Computed values

With PET-OMAD-S (machine-learned potential), we obtain for tetragonal Al4Ti2Zr (#139) a formation enthalpy of -0.43 eV atom⁻¹.
With LDA, we obtain for trigonal S3Se2TeZr3 (#156) (remark: doubtful: it includes the strain energy of another functional's geometry) a formation enthalpy of -1.41 eV atom⁻¹.